DFT results

Compound  Theory  Electron-phonon interaction constant λ
skutterudite-type nickel triphosphide  linear response in r2SCAN  0.57